Task: estimate the r²SCAN result for tetragonal Co₅Mn₂SiB₂ (P4/mbm, no. 127).
Answer: states at the Fermi level per eV per atom of its element (Mn 3d) 0.32, states at the Fermi level per eV per atom of its element (Co 3d) 0.52, states at the Fermi level per eV per atom of its element (Si 3p) 0.16 and states at the Fermi level per eV per atom of its element (B 2p) 0.12

Q: What does r²SCAN give for FeNi3Pt (P-1)?
A: The states at the Fermi level per eV per atom of its element (Fe 3d) is 0.56, the states at the Fermi level per eV per atom of its element (Ni 3d) is 0.88 and the states at the Fermi level per eV per atom of its element (Pt 5d) is 0.47.

Task: estimate the r²SCAN result for cubic TlSc₃B (Pm3̄m, no. 221).
Answer: states at the Fermi level per eV per atom of its element (Sc 3d) 0.84, states at the Fermi level per eV per atom of its element (Tl 6s) 0.004, states at the Fermi level per eV per atom of its element (Tl 6p) 0.84 and states at the Fermi level per eV per atom of its element (B 2p) 0.44

Task: estimate the r²SCAN result for orthorhombic Rh₃GeBi₂ (Cmc2₁, no. 36).
Answer: states at the Fermi level per eV per atom of its element (Rh 4d) 0.55, states at the Fermi level per eV per atom of its element (Ge 4s) 0.067, states at the Fermi level per eV per atom of its element (Ge 4p) 0.25, states at the Fermi level per eV per atom of its element (Bi 6s) 0.052 and states at the Fermi level per eV per atom of its element (Bi 6p) 0.39

Task: estimate the r²SCAN result for triclinic Ir₂Ba₂As₂N (P1̄, no. 2).
Answer: states at the Fermi level per eV per atom of its element (Ba 5d) 0.26, states at the Fermi level per eV per atom of its element (Ir 5d) 0.60, states at the Fermi level per eV per atom of its element (As 4s) 0.020, states at the Fermi level per eV per atom of its element (As 4p) 0.34 and states at the Fermi level per eV per atom of its element (N 2p) 0.33

Task: estimate the r²SCAN+U result for trigonal Fe₂ZnAc₃O₉ (P3̄m1, no. 164).
Answer: states at the Fermi level per eV per atom of its element (Zn 3d) 0.063, states at the Fermi level per eV per atom of its element (Fe 3d) 0.16, states at the Fermi level per eV per atom of its element (Ac 6d) 0.002, states at the Fermi level per eV per atom of its element (Ac 5f) 0.003 and states at the Fermi level per eV per atom of its element (O 2p) 0.13

Q: What does r²SCAN give for Y7Au2Te2 (Imm2)?
A: The states at the Fermi level per eV per atom of its element (Y 4d) is 0.86, the states at the Fermi level per eV per atom of its element (Au 5d) is 0.076, the states at the Fermi level per eV per atom of its element (Te 5s) is 0.010 and the states at the Fermi level per eV per atom of its element (Te 5p) is 0.045.

Task: estimate the r²SCAN result for LaFe4Zn8 (I4/mmm).
Answer: states at the Fermi level per eV per atom of its element (La 5d) 0.96, states at the Fermi level per eV per atom of its element (La 4f) 0.090, states at the Fermi level per eV per atom of its element (Fe 3d) 0.81 and states at the Fermi level per eV per atom of its element (Zn 3d) 0.012

Q: What does r²SCAN give for orthorhombic RuLa₃ (Pnma, no. 62)?
A: The states at the Fermi level per eV per atom of its element (La 5d) is 0.95, the states at the Fermi level per eV per atom of its element (La 4f) is 0.089 and the states at the Fermi level per eV per atom of its element (Ru 4d) is 0.42.

Task: estimate the r²SCAN result for tetragonal Ni₁₂VGe₃ (P4/mmm, no. 123).
Answer: states at the Fermi level per eV per atom of its element (V 3d) 0.66, states at the Fermi level per eV per atom of its element (Ni 3d) 0.27, states at the Fermi level per eV per atom of its element (Ge 4s) 0.003 and states at the Fermi level per eV per atom of its element (Ge 4p) 0.18

Q: What does r²SCAN give for tetragonal Au₂Pd₉Nb (P4/mmm, no. 123)?
A: The states at the Fermi level per eV per atom of its element (Nb 4d) is 0.92, the states at the Fermi level per eV per atom of its element (Pd 4d) is 0.72 and the states at the Fermi level per eV per atom of its element (Au 5d) is 0.27.

Task: estimate the r²SCAN+rVV10 result for FeTaSe3 (Cmc21).
Answer: states at the Fermi level per eV per atom of its element (Fe 3d) 0.29, states at the Fermi level per eV per atom of its element (Ta 5d) 0.21 and states at the Fermi level per eV per atom of its element (Se 4p) 0.062

Task: estimate the r²SCAN result for hexagonal AuLa₅Ge₃ (P6̄2m, no. 189).
Answer: states at the Fermi level per eV per atom of its element (La 5d) 0.65, states at the Fermi level per eV per atom of its element (La 4f) 0.058, states at the Fermi level per eV per atom of its element (Au 5d) 0.031, states at the Fermi level per eV per atom of its element (Ge 4s) 0.011 and states at the Fermi level per eV per atom of its element (Ge 4p) 0.15

Q: What does r²SCAN give for tetragonal Ir₂Rh₄La (I4/mmm, no. 139)?
A: The states at the Fermi level per eV per atom of its element (La 5d) is 0.36, the states at the Fermi level per eV per atom of its element (La 4f) is 0.069, the states at the Fermi level per eV per atom of its element (Rh 4d) is 1.46 and the states at the Fermi level per eV per atom of its element (Ir 5d) is 0.99.

Q: What does r²SCAN+rVV10 give for tetragonal CuIrBa₂N (P4/mmm, no. 123)?
A: The states at the Fermi level per eV per atom of its element (Ba 5d) is 0.49, the states at the Fermi level per eV per atom of its element (Ir 5d) is 0.33, the states at the Fermi level per eV per atom of its element (Cu 3d) is 0.036 and the states at the Fermi level per eV per atom of its element (N 2p) is 0.16.

Q: What does r²SCAN+rVV10 give for rhombohedral La₈GeP₃Te₄ (R3̄m, no. 166)?
A: The states at the Fermi level per eV per atom of its element (Te 5p) is 0.074.

Task: estimate the r²SCAN result for monoclinic InNiSe₂ (Cc, no. 9).
Answer: states at the Fermi level per eV per atom of its element (Ni 3d) 0.46, states at the Fermi level per eV per atom of its element (In 5s) 0.023, states at the Fermi level per eV per atom of its element (In 5p) 0.030 and states at the Fermi level per eV per atom of its element (Se 4p) 0.046

Q: What does r²SCAN+rVV10 give for monoclinic Ba₂GeBiAs (P2₁/m, no. 11)?
A: The states at the Fermi level per eV per atom of its element (Ba 5d) is 0.068, the states at the Fermi level per eV per atom of its element (Ge 4s) is 0.039, the states at the Fermi level per eV per atom of its element (Ge 4p) is 0.12, the states at the Fermi level per eV per atom of its element (Bi 6s) is 0.011, the states at the Fermi level per eV per atom of its element (Bi 6p) is 0.20 and the states at the Fermi level per eV per atom of its element (As 4s) is 0.001.

Task: estimate the r²SCAN result for trigonal IrRh₂Hf₃ (P3̄m1, no. 164).
Answer: states at the Fermi level per eV per atom of its element (Hf 5d) 0.71, states at the Fermi level per eV per atom of its element (Rh 4d) 0.69 and states at the Fermi level per eV per atom of its element (Ir 5d) 0.60

Task: estimate the r²SCAN result for rhombohedral Rh₃Tl₂NaO₈ (R3m, no. 160).
Answer: states at the Fermi level per eV per atom of its element (Tl 6s) 0.030, states at the Fermi level per eV per atom of its element (Tl 6p) 0.018, states at the Fermi level per eV per atom of its element (Rh 4d) 0.23 and states at the Fermi level per eV per atom of its element (O 2p) 0.050

Task: estimate the r²SCAN+rVV10 result for NpTe3 (Cmcm).
Answer: states at the Fermi level per eV per atom of its element (Np 6d) 0.042, states at the Fermi level per eV per atom of its element (Np 5f) 0.29, states at the Fermi level per eV per atom of its element (Te 5s) 0.017 and states at the Fermi level per eV per atom of its element (Te 5p) 0.24

Q: What does r²SCAN give for CoNiIrGa (F-43m)?
A: The states at the Fermi level per eV per atom of its element (Co 3d) is 0.44, the states at the Fermi level per eV per atom of its element (Ni 3d) is 0.73, the states at the Fermi level per eV per atom of its element (Ir 5d) is 0.47, the states at the Fermi level per eV per atom of its element (Ga 4s) is 0.028 and the states at the Fermi level per eV per atom of its element (Ga 4p) is 0.16.

Q: What does r²SCAN give for antiperovskite NiMn₃N (Pm3̄m, no. 221)?
A: The states at the Fermi level per eV per atom of its element (Mn 3d) is 0.52, the states at the Fermi level per eV per atom of its element (Ni 3d) is 0.66 and the states at the Fermi level per eV per atom of its element (N 2p) is 0.094.

Q: What does r²SCAN give for rhombohedral GaIn₂Pd₄Sr (R3̄m, no. 166)?
A: The states at the Fermi level per eV per atom of its element (Sr 4d) is 0.55, the states at the Fermi level per eV per atom of its element (Pd 4d) is 0.23, the states at the Fermi level per eV per atom of its element (In 5s) is 0.081, the states at the Fermi level per eV per atom of its element (In 5p) is 0.45, the states at the Fermi level per eV per atom of its element (Ga 4s) is 0.12 and the states at the Fermi level per eV per atom of its element (Ga 4p) is 0.31.